{"formula": "AlMe3 adsorbed on bare Co(0001)", "case": "coverage 1.19 per nm², reacted: split into AlCH3 (on Co) and 2 × CH3 (on Co), 2 Al-C bonds opened", "xc": "rev-vdW-DF2", "remark": "the same calculation in r2SCAN+rVV10 missed its lab check", "reactive adsorption energy (against half a free Al2Me6 molecule) [eV]": -1.68}
{"formula": "a-InGaZnO4 (low density, 5.24 g/cc)", "case": "O atom (bonded to 2 In and 2 Zn; 3.68 Å from the defect) at an O vacancy holding one H (charge +1; as H on metal; the missing O was bonded to 1 In, 1 Ga and 1 Zn; nearest metals Ga at 1.5 Å, Zn at 2.4 Å, In at 3.3 Å, Zn at 3.4 Å and Zn at 3.4 Å)", "xc": "LAK on r2SCAN geometries", "remark": "such values missed their lab check; a learned potential made the glass", "C_Q (e²qQ/h) of ¹⁷O [MHz]": 2.40}
{"formula": "the reaction RuO3(OH)* → RuO4* + H* on Ru(10-11)", "xc": "r2SCAN+rVV10//rev-vdW-DF2", "remark": "this method puts whole depositions too far uphill; a bond is so stretched that an adsorbate may be little more than its pieces", "reaction energy with each species adsorbed separately [eV]": -0.19}
{"formula": "polar orthorhombic (Pca21) Hf0.5Zr0.5O2 with Mg on 3.12% of the cation sites and compensating vacancies on 1.56% of the O sites", "case": "(001) film at -3% biaxial strain, one quasi-random Zr16Hf15MgO63 cell, uniform polarization reversal with the polar and spacer layers swapping roles", "xc": "GGA-PBEsol", "remark": "the same calculation in r2SCAN+rVV10 missed its lab check; real films switch at far lower fields", "intrinsic Ec from the steepest slope of the path (forward) [MV/cm]": 11.3, "backward intrinsic coercive field (maximum-slope estimate from the switching path) [MV/cm]": 10.4}